First-principles data

hybrid DFT (HSE06) predicts that B on the N site neighboring the H interstitial (B_N–H_i) in h-BN (P6_3/mmc) (defect charge +1, Cs point symmetry, lattice constants taken from experiment) has a mean distance from H to 2 B neighbours (for the defect's H, 96-site cell, one k-point) of 1.281 Å.